Task: estimate the r2SCAN+rVV10 result for the band of the rock of NH2 bonded to Hf and Si (one mode per cell) at the reacting site after the step N-H* + Hf(NEtMe)4 → N-Hf(NEtMe)3* + HNEtMe on (101)-oriented alpha-cristobalite SiO₂ with 4.9 surface NH₂ sites per nm² (cell area 1.6 nm²) (remark: not checked against measurements; one of several forms of this termination; the product may have lower forms; less sure, as it couples to atoms that were held).
Answer: infrared intensity (per cell, field normal to the surface) 2.2 km/mol